Calculated properties

Formula; Case; Theory; Remark; Result
(111) surface of silicon with one F atop every top-layer Si atom; "etch step (*Si)SiF3 + F(g) → *Si• + SiF4(g) (F• breaking the last Si-Si back bond; once the site has reacted with 2 F2), 1.15 nm² cell"; RPBE//r²SCAN+rVV10; "r2SCAN+rVV10 missed its lab check on barriers; an adsorbed atom starts beneath the surface; its electronic state is in doubt; no saddle was found; semilocal DFT tends to lower or remove radicals' barriers"; max_(i<j) (E_j − E_i) along the reaction path, including desorption 0.00 eV
H diffusion in tetragonal WSi2 from the subsurface toward the Si-terminated (112) facet; the most weakly bound atom of an adsorbed layer of 9.7 H atoms/nm² (8 per cell), with the others left on the surface, from its most stable site up to 2.15 Å deep to that on the surface; RPBE on rescaled rev-vdW-DF2 geometries; not checked against measurements; overall classical barrier height (ZPE excluded) 0.46 eV
inward diffusion of H at the ferromagnetic Co(0001) surface; 2.1 H atoms/nm², from its most stable site up to 2.15 Å deep to that 2.15 to 4.3 Å deep; r²SCAN+rVV10 on rescaled rev-vdW-DF2 geometries; -; overall classical barrier height (ZPE excluded) 0.53 eV
α-AlF3(01-12) with one extra AlF3 formula unit; ligand transfer F* + SiCl4 → Cl* + SiFCl3, which hands Cl to the added Al atom (originally bonded to 5 F), 1.92 nm² cell; RPBE//r²SCAN+rVV10; "r2SCAN+rVV10 missed its lab check on barriers; a higher saddle may lie on the way; the barrier may be largely the molecule's release from another site; the product has a lower form"; max_(i<j) (E_j − E_i) along the reaction path, including desorption 1.78 eV
outward C diffusion at Si-terminated C54 TiSi2(111); axes a < b < c, 1.5 C atoms/nm², from its most stable site 2.15 to 4.3 Å deep to that up to 2.15 Å deep; RPBE on rescaled rev-vdW-DF2 geometries; "not checked against measurements; the clean surface is partly reconstructed"; overall classical barrier height (ZPE excluded) 0.43 eV
amorphous SiO2 with a surface OH density of 4.1 nm⁻²; etch step (*O)3Si(OH) + H2O(g) + NH3(g) → (*O)2Si(OH)2 + *OH + NH3(g) (H2O breaking the Si-O back bond, with NH3 as the proton's relay), at the Si that starts bonded to O at 1.59, O at 1.62, O at 1.64 and O at 1.65 Å, whose 1.62 Å bond breaks, 1.45 nm² cell; HSE06-D3(BJ)//r²SCAN+rVV10 with a ωB97M-V cluster correction; "r2SCAN+rVV10 missed its lab check on barriers; a better way to the gas may need less; one patch of a glass that a learned potential made; one site of one small amorphous model; the saddle covers only part of the step; the surface is metastable, as it has a lower form"; ΔE_overall (maximum of later-state minus earlier-state energy, incl. desorption) 1.72 eV
hydrogen-terminated Si(001)-2×1 surface with one carbon atom just beneath the reaction site; reaction H(g) + H* → H2(g) (abstraction by a radical) at a surface Si atom, 2.36 nm² cell; ωB97M-V//r²SCAN+rVV10 with a CCSD(T) cluster correction; "r2SCAN+rVV10 missed its lab check on barriers; no saddle was found"; ΔE‡_overall, largest rise from any state to a subsequent one, desorption step included 0.06 eV
outward diffusion of O at the Al/Sc-terminated Al3Sc(111) surface; the most weakly bound atom of an adsorbed layer of 10.3 O atoms/nm² (9 per cell), with the others left on the surface, from its most stable site 2.15 to 4.3 Å deep to that up to 2.15 Å deep; BEEF-vdW on rescaled rev-vdW-DF2 geometries; "not checked against measurements; the layer reconstructs the surface, and other reconstructions may be lower; a lower minimum on the inner side makes the barrier from there higher"; overall classical barrier height (ZPE excluded) 0.36 eV